According to DFT-r2SCAN, Sr5Rh2Zn5 [C2/m, No. 12] has an electric field gradient V_zz at Rh of 3.64 ×10²¹ V/m² and a η_Q(Rh) of 0.30.

According to DFT-r2SCAN, BaPr2ZnO5 [I4/mcm, No. 140] has an electric field gradient V_zz at Ba of -6.79 ×10²¹ V/m², a η_Q(Ba) of 0.00, an abs(C_Q) for Ba of 38.8 MHz, a highest zero-field quadrupole resonance frequency of the Ba nuclei of 19.4 MHz, an electric field gradient V_zz at Zn of -5.97 ×10²¹ V/m² and a η_Q(Zn) of 0.00.